amorphous Si33Ge26Se41
functional: r2SCAN with HSE06's shift
remark: a learned potential made the glass; this method failed a lab check: Tauc gap, between like materials
computed E_Tauc: 1.28 eV

amorphous 70.2HfO2-23.4ZrO2-6.4Al2O3 (mol%)
functional: r2SCAN with HSE06's shift
remark: a learned potential made the glass
computed E_Tauc: 5.26 eV
refractive index at 633 nm: 2.101

amorphous Al29Si28Ba22Ge21 oxide
functional: r2SCAN with HSE06's shift
remark: a learned potential made the glass
computed E_Tauc: 5.52 eV
refractive index at 633 nm: 1.622

amorphous 61.3SiO2-15.6B2O3-23.1TiO2 (mol%)
functional: r2SCAN with HSE06's shift
remark: a learned potential made the glass
computed E_Tauc: 5.10 eV
refractive index at 633 nm: 1.615

amorphous Al0.95Sr0.05O0.848N0.418
functional: r2SCAN with HSE06's shift
remark: a learned potential made the glass
computed E_Tauc: 4.39 eV
refractive index at 633 nm: 1.822

amorphous Si0.68Al0.26B0.06O1.384N0.304
functional: r2SCAN with HSE06's shift
remark: a learned potential made the glass
computed E_Tauc: 5.86 eV
refractive index at 633 nm: 1.622

amorphous Ta52Al48 oxide
functional: r2SCAN with HSE06's shift
remark: a learned potential made the glass
computed E_Tauc: 4.88 eV
refractive index at 633 nm: 1.919

amorphous 79.8HfO2-9.3Al2O3-10.9TiO2 (mol%)
functional: r2SCAN with HSE06's shift
remark: a learned potential made the glass
computed E_Tauc: 4.24 eV
refractive index at 633 nm: 2.063

amorphous Sb44As22Te34
functional: r2SCAN with HSE06's shift
remark: a learned potential made the glass; this method failed a lab check: Tauc gap, between like materials
computed E_Tauc: 0.415 eV

amorphous Sb23Ge16Se61
functional: r2SCAN with HSE06's shift
remark: a learned potential made the glass; this method failed a lab check: Tauc gap, between like materials
computed E_Tauc: 1.52 eV

amorphous Zr67La25Ta8 oxide
functional: r2SCAN with HSE06's shift
remark: a learned potential made the glass
computed E_Tauc: 5.04 eV
refractive index at 633 nm: 2.149

amorphous B0.59Si0.41O1.438N0.178
functional: r2SCAN with HSE06's shift
remark: a learned potential made the glass
computed E_Tauc: 5.94 eV
refractive index at 633 nm: 1.512

amorphous Ge20Se55Te25
functional: r2SCAN with HSE06's shift
remark: a learned potential made the glass; this method failed a lab check: Tauc gap, between like materials
computed E_Tauc: 1.23 eV

amorphous 69.4HfO2-11.8Ta2O5-12.9SiO2-5.9Al2O3 (mol%)
functional: r2SCAN with HSE06's shift
remark: a learned potential made the glass
computed E_Tauc: 5.11 eV
refractive index at 633 nm: 2.007

amorphous 35.1Al2O3-64.9HfO2 (mol%)
functional: r2SCAN with HSE06's shift
remark: a learned potential made the glass
computed E_Tauc: 5.75 eV
refractive index at 633 nm: 1.904

amorphous Al80Zr20 oxide
functional: r2SCAN with HSE06's shift
remark: a learned potential made the glass
computed E_Tauc: 5.56 eV
refractive index at 633 nm: 1.802

amorphous Ge23In5Te72
functional: r2SCAN with HSE06's shift
remark: a learned potential made the glass; this method failed a lab check: Tauc gap, between like materials
computed E_Tauc: 0.707 eV

amorphous 47.2Al2O3-37.4MgO-11.4La2O3-4.1Nb2O5 (mol%)
functional: r2SCAN with HSE06's shift
remark: a learned potential made the glass
computed E_Tauc: 4.89 eV
refractive index at 633 nm: 1.772

amorphous 52.4SnO2-22In2O3-25.6GeO2 (mol%)
functional: r2SCAN with HSE06's shift
remark: a learned potential made the glass
computed E_Tauc: 2.30 eV
refractive index at 633 nm: 2.042

amorphous Si57B36Al7 oxynitride with 23% N
functional: r2SCAN with HSE06's shift
remark: a learned potential made the glass
computed E_Tauc: 5.86 eV
refractive index at 633 nm: 1.607

amorphous HfO0.8N0.8
functional: r2SCAN with HSE06's shift
remark: a learned potential made the glass
computed E_Tauc: 3.17 eV
refractive index at 633 nm: 2.496

amorphous 82SiO2-12.4Al2O3-5.6CaO (mol%)
functional: r2SCAN with HSE06's shift
remark: a learned potential made the glass
computed E_Tauc: 6.98 eV
refractive index at 633 nm: 1.511

amorphous Ge40Te34Se26
functional: r2SCAN with HSE06's shift
remark: a learned potential made the glass; this method failed a lab check: Tauc gap, between like materials
computed E_Tauc: 0.660 eV

amorphous 83SiO2-13.5P2O5-3.5Al2O3 (mol%)
functional: r2SCAN with HSE06's shift
remark: a learned potential made the glass
computed E_Tauc: 7.68 eV
refractive index at 633 nm: 1.487